DFT results

compound & space group & case & method & remark & result \\
\hline
LiSn & Pm$\bar{3}$m & - & r²SCAN & - & net spin moment 0.00 μ_B/atom \\
TiBe$_{4}$Al & F$\bar{4}$3m & - & r²SCAN & - & mass per unit volume 2.88 g/cc; energy relative to competing phases 204 meV/atom; cohesive energy E$_{c}$ 3.99 eV atom⁻¹; electronic DOS g(E$_{F}$) 0.45 per eV per atom \\
KAgHgS$_{2}$ & I$\bar{4}$m2 & - & r²SCAN+rVV10 & - & mean atomic volume 23.6 Å³ per atom \\
La$_{2}$CrRhO$_{6}$ & I4/m & - & GGA-PBE & - & enthalpy of formation -2.39 eV atom⁻¹ \\
CsTbZnSe3 & Cmcm & - & HSEsol & 4f levels left out & calculated lowest direct bandgap 2.99 eV \\
Ca$_{2}$FeIrO$_{6}$ double perovskite & - & - & r²SCAN & - & mean atomic volume 11.3 Å³ per atom \\
NaPdPS$_{4}$ & I4/mcm & - & GGA-PBE & - & net spin moment 0.00 μ_B/atom \\
Rb$_{2}$Ba(CO$_{3}$)$_{2}$ & R$\bar{3}$m & - & PBE0 & - & enthalpy of formation -2.04 eV atom⁻¹ \\
RbTlNi3S4 & Fmm2 & element: Ni & PET-MAD, harmonic (on a structure that the potential relaxed and DFT didn't) & - & wavenumber of the lowest-lying q = 0 optical phonon computed with an ML potential (negative for an unstable mode) 42 cm⁻¹; maximum phonon frequency at Γ from a machine-learned interatomic potential (no NAC) 376 cm⁻¹; MLIP-predicted frequency of the softest cell-doubling mode (negative for an unstable mode) 12 cm⁻¹; frequency of the most unstable phonon mode with a machine-learned interatomic potential (negative, or 0 if all modes are stable) 0 cm⁻¹; highest phonon wavenumber calculated with a machine-learning force field 376 cm⁻¹; MLIP-predicted mean phonon wavenumber 190 cm⁻¹ \\
Ca$_{4}$NiO$_{5}$ & P2$_{1}$/m & - & r²SCAN+U & - & mean atomic volume 12.7 Å³ per atom \\
LaAuZn & P6$_{3}$/mmc & - & r²SCAN & - & enthalpy of formation -0.72 eV atom⁻¹ \\
Hg$_{2}$CdO$_{2}$(SO$_{4}$) & P$\bar{1}$ & - & GGA-PBE & - & calculated E$_{g}$ 1.46 eV \\